First-principles data

When rhodium replacing yttrium in rhombohedral YOF is calculated with hybrid DFT (HSE06), the Rh–O nearest-neighbour bond length for charge 0 is 1.97 angstrom, the Rh off-site displacement, q = 0 is 0.22 angstrom, the Rh–O nearest-neighbour bond length for charge -1 is 1.97 angstrom, the Rh off-site displacement, q = -1 is 0.97 angstrom, the Rh–O nearest-neighbour bond length for charge -2 is 2.03 angstrom and the Rh off-site displacement, q = -2 is 1.19 angstrom.